crystal; space group; theory; calculated density [g/cc]; formation energy ΔEcp relative to the most competing phases [meV per atom]; cohesive energy [eV per atom]
KAlPaN3; #63; r2SCAN meta-GGA; 5.31; 193; 5.49